Computed values

The (100) surface of Mg4ScSe5 in I4/mmm, tetragonal (7.7 Å film) was studied in SOGGA, where its WF equals 3.35 eV.
Within DFT (PBEsol), the (11-20) surface of HfZrC in P3m1, trigonal (6.5 Å film) is found to have a WF of 3.21 eV.
Within DFT (PBEsol), Rb3K3Cd6AsP5 in P31m is found to have an E_form of -0.34 eV/atom.
The neutral Ni vacancy (VNi) in Ni3AgIn2 in P-6m2, hexagonal (36-atom cell) was studied in r2SCAN meta-GGA, where its N(E) within ~0.4 eV of EF equals 0.703 states/eV per atom.